We ran r²SCAN on orthorhombic BeCdSe₂ (Pna2₁, No. 33) and found that its ε_∞ (r2SCAN) is 6.08.
We ran r²SCAN on CsCl-type CaHg (Pm3̄m, No. 221) and found that its formation energy from the elements is -0.61 eV atom⁻¹. Measurements on CaHg (Pm-3m) find a formation enthalpy of -0.589 eV/atom (298 K, Knudsen effusion mass spectrometry).
When orthorhombic GeO₈Ti₃ (C222, No. 21) is calculated with Boltzmann equation in the hybrid HSE06, the coherence fraction κ_C/κ_L at 300 K (HSE06, BTE) is 6.67 %, the κ_ph anisotropy ratio (max/min, 300 K, HSE06-BTE) is 1.41, the HSE06 Boltzmann-transport lattice thermal conductivity κ_l along the poorest-conducting direction at 300 K is 9.38 W/mK, the phonon ⟨Γ/ω⟩ at 300 K (HSE06, BTE) is 2.51 %, the average κ_L at 300 K (HSE06, BTE) is 11.92 W/mK and the orientation-averaged phonon thermal conductivity at 300 K for a crystallite size of 20 nm, calculated with the HSE06 hybrid functional is 5.2 W/mK.
When monoclinic Ag₂GeHgSeTe₃ (Cm, No. 8) is calculated with r²SCAN+rVV10, the bulk elastic modulus is 38 GPa.
When monoclinic hexavanadium tridecaoxide (V₆O₁₃) (C2/m, No. 12) is calculated with r²SCAN, from the optical spectrum, the intraband plasma frequency is 1.30 eV.
We ran r²SCAN+rVV10 on monoclinic AgAuTe₄ (P2/c, No. 13) and found that its daylight transmittance at a film thickness of 200 nm is 0.00 %, its −ε_1/ε_2 at 555 nm is 0.07, its reflectivity at 555 nm is 56 % and its reflectivity difference ΔR between polarisations at λ = 555 nm is 12 points.
We ran r²SCAN+rVV10 on trigonal Hg₅S₄Te (P3m1, No. 156) and found that its daylight transmittance at a film thickness of 10 nm is 56 %, its −ε_1/ε_2 at 633 nm is 0.00, its reflectivity at 633 nm is 27 % and its reflectivity difference ΔR between polarisations at λ = 633 nm is 1 points.
When orthorhombic Ga₂Ru (Fddd, No. 70) is calculated with r²SCAN, the average volume per atom is 14.0 Å3/atom.
We ran r²SCAN on an orthorhombic La₃P₄Rh₄(114) slab (Immm, No. 71) and found that its E_surf is 1.07 J/m^2.
When tetragonal zinc diselenide (ZnSe₂) (P4̄2₁m, No. 113) (temperature: 300, grain: 20) is calculated with r²SCAN+rVV10, the r2SCAN BTE lattice thermal conductivity along c at 300 K is 1.53 W/mK.
We ran HSE on defect chalcopyrite ZnGa2Te4 (I-4) and found that its lattice contribution to the a-axis thermal conductivity at 300 K (HSE06 + BTE) is 4.89 W/mK, its κ_lat along the b axis at 300 K from the phonon Boltzmann equation in HSE06 is 4.89 W/mK, its component of the lattice thermal conductivity tensor along c at 300 K (DFT-HSE06, BTE) is 6.01 W/mK, its thermal-conductivity-weighted median phonon mean free path at 300 K from HSE06 BTE calculations is 95.0 nm, its average isotopically pure lattice thermal conductivity at 300 K (BTE, HSE06) is 5.38 W/mK and its Γ_4ph/Γ_total of heat-carrying modes (300 K, BTE, HSE06) is 8.8 %.
We ran r²SCAN with the gap of HSE06, with independent particles on Ta2VO6 (P42/mnm) and found that its k_film(248 nm) is 0.10 and its 248 nm refractive index (RI) of the film is 2.47.
When rhombohedral HfSb₂Sr (R3̄m, No. 166) is calculated with r²SCAN+rVV10, the width of the hyperbolic energy window is 0.00 eV, the chroma √(a*² + b*²) is 13, the perceptual lightness L* is 66, the CIELAB red–green component is 12, the b* value is 4 and the minimum plasma energy over polarizations is 1.93 eV.
We ran r²SCAN, of the electrons alone, at long wavelengths on monoclinic Hf₃O₈Sr₂ (C2/m, No. 12) and found that its refraction index is 1.880 and its optical birefringence is 0.168.
When orthorhombic Cu₃Er₂RbS₅ (Cmcm, No. 63) is calculated with r²SCAN (remark: 4f levels left out), the theoretical bandgap energy is 1.73 eV.
When orthorhombic Ag₄Ho₃Sn₄ (Immm, No. 71) is calculated with Meep, on r²SCAN, the extinction ratio of the wire-grid polariser at a wavelength of 193 nm is 12.4 dB and the pass-axis transmittance of the wire grid at 193 nm is 26 %.
When Ba2MnSe3 (Pnma) is calculated with r²SCAN+rVV10, the phonon MFP at 50% of cumulative κ_L at 300 K from the Boltzmann transport equation with r2SCAN is 22.3 nm and the Γ_4ph/Γ_total of heat-carrying phonons at 300 K (r2SCAN, BTE) is 7.0 %.
When Bi3MgO6 (R-3) is calculated with r²SCAN, the site magnetic moment (max.) is 0.14 Bohr magnetons, the net magnetization is 0.08 T, the magnitude of the spin polarisation of the Fermi-level density of states is 91 % and the energy advantage of parallel spin alignment over the best alternative arrangement is 6 meV per magnetic atom.
We ran strained cells' stresses (r²SCAN+rVV10) on SrSnI4 (C2/m) and found that its P-wave modulus M as provided to AMSET is 22 GPa.
We ran r²SCAN on an orthorhombic Cd₅RhTb₆(100) slab (Immm, No. 71) and found that its E_surf is 1.03 J/m^2.
When Ti6N5 (C2/m) is calculated with r²SCAN, the magnetization M is 0.00 μB/atom.
We ran r²SCAN+rVV10 on monoclinic strontium selenate (SrSeO₄) (P2₁/c, No. 14) and found that its rigidity modulus is 33 GPa and its modulus of elasticity is 84 GPa.
When tetragonal Al₃La₄O₁₀ (I4/mmm, No. 139) is calculated with r²SCAN+rVV10, the average volume per atom is 11.6 Å3/atom.
When monoclinic C₂V₅ (C2/m, No. 12) is calculated with r²SCAN, the width of the hyperbolic energy window is 0.00 eV, the chroma √(a*² + b*²) is 1, the perceptual lightness L* is 79, the CIELAB red–green component is 1, the b* value is 0.9 and the minimum plasma energy over polarizations is 2.08 eV.
We ran the Boltzmann equation for a metal (r²SCAN, scaled by Ziman's formula, with PBEsol's spin-orbit correction) on monoclinic CTaTi₂ (C2/m, No. 12) and found that its ρ_ph(77 K) from Ziman's formula (r2SCAN, with any SOC correction) is 7.61 micro-ohm cm.
We ran G0W0 from r²SCAN on rhombohedral Li₃S₃Y (R3̄, No. 148) (gap: G0W0, wavelength: 193, thickness: 500) and found that its one-shot GW gap E_g to which the spectrum is adjusted is 4.85 eV.
When orthorhombic SnYZr₂ (Cmcm, No. 63) is calculated with r²SCAN, the ρ is 6.29 g/cm3, the E_hull (compound itself excluded from the hull) is -12 meV atom⁻¹, the E_coh per atom is 5.23 eV atom⁻¹ and the DOS at the Fermi level is 0.48 per eV per atom.
We ran TASK on trigonal Mo₂S₃Se (P3m1, No. 156) and found that its TASK-calculated energy separation between the lowest direct gap and the fundamental gap is 0.50 eV.
We ran r²SCAN+U on a cubic GeNi₄O₈Ti(210) slab (F4̄3m, No. 216) and found that its E_surf is 1.71 J/m^2.
When orthorhombic Ge₂O₁₀Zn₄ (Imm2, No. 44) is calculated with r²SCAN, the ρ is 4.09 g/cm3, the E_hull (compound itself excluded from the hull) is 146 meV atom⁻¹ and the E_coh per atom is 4.02 eV atom⁻¹.
We ran rev-vdW-DF2 on trigonal GeInTe₃ (P3̄1m, No. 162) and found that its formation energy from the elements is -0.16 eV atom⁻¹.
When orthorhombic S₆Sc₄Y (Cmcm, No. 63) is calculated with r²SCAN, the magnetization M is 0.00 μB/atom.